Compound  Method  Smallest cross-interface atomic separation [Å]  Interface dipole (ID) [eV]
Pt(110)/SrTa2O6(100) stack  r2SCAN+rVV10  2.00  0.877